{"formula": "Ti6Ir7Al16", "sg": "Fm-3m, no. 225", "xc": "MS-B86bl", "remark": "doubtful", "density of states within about 0.4 eV of the Fermi level [states/eV per atom]": 0.518}
{"formula": "HfNiAuAl", "sg": "P-3m1, no. 164", "case": "substitutional zirconium impurity at the hafnium site, 1/8 substitution", "xc": "DFT (r2SCAN)", "density of states within about 0.4 eV of the Fermi level [states/eV per atom]": 0.417}
{"formula": "SnGe6", "sg": "R-3m, no. 166", "case": "neutral germanium monovacancy (site 1 of 6), supercell of 42 atoms", "xc": "EV93", "density of states within about 0.4 eV of the Fermi level [states/eV per atom]": 0.152}
{"formula": "Ti5Si3", "sg": "I4/mcm", "xc": "HSE12s", "density of states within about 0.4 eV of the Fermi level [states/eV per atom]": 0.804}
{"formula": "V7Sn", "sg": "I4/mmm, no. 139", "case": "substitutional chromium impurity at the vanadium site (8-fold site), 1/28 substitution", "xc": "DFT (LDA)", "density of states within about 0.4 eV of the Fermi level [states/eV per atom]": 1.219}
{"formula": "Ti2V2CrC5", "sg": "R3m, no. 160", "case": "neutral carbon monovacancy (next to 3 Cr and 3 Ti), supercell of 40 atoms", "xc": "DFT (PBEsol)", "density of states within about 0.4 eV of the Fermi level [states/eV per atom]": 0.492, "spin polarisation near the Fermi level [%]": 5.92, "net spin moment of the cell [μB]": 0.464, "largest spin moment on one atom [μB]": 0.794}
{"formula": "ScMn2Ga4", "sg": "I4/mmm, no. 139", "case": "substitutional hafnium impurity at the scandium site, 1/4 substitution", "xc": "DFT (r2SCAN)", "density of states within about 0.4 eV of the Fermi level [states/eV per atom]": 0.498, "spin polarisation near the Fermi level [%]": -11.01, "net spin moment of the cell [μB]": 20.24, "largest spin moment on one atom [μB]": 2.974}
{"formula": "PtAl4Si", "sg": "R-3m, no. 166", "xc": "DFT (r2SCAN)", "density of states within about 0.4 eV of the Fermi level [states/eV per atom]": 0.310}
{"formula": "Mn2CoCuZn4", "sg": "Pmmm, no. 47", "xc": "BEEF-vdW", "density of states within about 0.4 eV of the Fermi level [states/eV per atom]": 0.570, "spin polarisation near the Fermi level [%]": -40.60, "largest spin moment on one atom [μB]": 3.041}
{"formula": "HfRu3C", "sg": "Pm-3m, no. 221", "case": "substitutional phosphorus impurity at the carbon site, 1/8 substitution", "xc": "r2SCAN+SOC", "density of states within about 0.4 eV of the Fermi level [states/eV per atom]": 0.322}
{"formula": "Pt7Cu", "sg": "Fm-3m, no. 225", "case": "substitutional iridium impurity at the platinum site (next to 12 Pt), 1/28 substitution", "xc": "DFT (r2SCAN)", "density of states within about 0.4 eV of the Fermi level [states/eV per atom]": 1.107}
{"formula": "La7Bi3N2", "sg": "I4/mmm, no. 139", "case": "neutral bismuth on the lanthanum site (site 1 of 3), supercell of 24 atoms", "xc": "DFT (PBEsol)", "density of states within about 0.4 eV of the Fermi level [states/eV per atom]": 0.712}
{"formula": "Y4PSe2S", "sg": "P2/m", "case": "As substituting for P, 1 in 4", "xc": "DFT (r2SCAN)", "density of states within about 0.4 eV of the Fermi level [states/eV per atom]": 0.367}
{"formula": "V5Pd", "sg": "C2/m, no. 12", "xc": "HSEsol", "density of states within about 0.4 eV of the Fermi level [states/eV per atom]": 0.628}
{"formula": "Ge5Si3C6", "sg": "Cm, no. 8", "case": "substitutional aluminum impurity at the silicon site (site 3 of 3), 1/9 substitution", "xc": "r2SCAN+SOC", "density of states within about 0.4 eV of the Fermi level [states/eV per atom]": 0.130}
{"formula": "Cu2GeSTe2", "sg": "Cm, no. 8", "xc": "DFT (PBEsol)", "density of states within about 0.4 eV of the Fermi level [states/eV per atom]": 0.301}
{"formula": "CuAl7", "sg": "P1, no. 1", "case": "neutral aluminum monovacancy (next to 11 Al and 1 Cu), supercell of 32 atoms", "xc": "DFT (r2SCAN)", "density of states within about 0.4 eV of the Fermi level [states/eV per atom]": 0.327}
{"formula": "Mg2NbRh4In", "sg": "P4/mmm", "xc": "DFT (PBEsol)", "density of states within about 0.4 eV of the Fermi level [states/eV per atom]": 0.335}
{"formula": "Ca2IrSn8", "sg": "P4/mmm, no. 123", "case": "neutral calcium on the tin site (site 3 of 3), supercell of 33 atoms", "xc": "DFT (PBEsol)", "density of states within about 0.4 eV of the Fermi level [states/eV per atom]": 0.420}
{"formula": "NbPd2", "sg": "Immm, no. 71", "case": "substitutional tungsten impurity at the niobium site, 20% W doping", "xc": "DFT (r2SCAN)", "density of states within about 0.4 eV of the Fermi level [states/eV per atom]": 0.584}
{"formula": "Sc4AgAl3", "sg": "Pmmm", "case": "Zr substituting for Sc (next to 8 Al), 1 in 16", "xc": "hybrid DFT (HSE06)", "density of states within about 0.4 eV of the Fermi level [states/eV per atom]": 0.486}
{"formula": "Sr2Ag5Al3", "sg": "C222", "case": "Cd substituting for Ag (site 4 of 4), 1 in 15", "xc": "HSE03", "density of states within about 0.4 eV of the Fermi level [states/eV per atom]": 0.305}
{"formula": "AlB2-type hafnium diboride", "case": "substitutional rhodium impurity at the hafnium site, 1/8 substitution", "xc": "DFT (PBEsol)", "density of states within about 0.4 eV of the Fermi level [states/eV per atom]": 0.206}
{"formula": "Ba2As", "sg": "Pnma", "xc": "DFT (r2SCAN)", "density of states within about 0.4 eV of the Fermi level [states/eV per atom]": 0.661}